| Compound | Space group | System | Method | Calculated band gap [eV] |
|---|---|---|---|---|
| rhombohedral MgNiC2O6 | R-3, No. 148 | - | HSE06 hybrid DFT | 5.35 |
| monoclinic SnGePb4 | Cm, No. 8 | external pressure of 2 GPa | HSE06 hybrid DFT | 0.00 |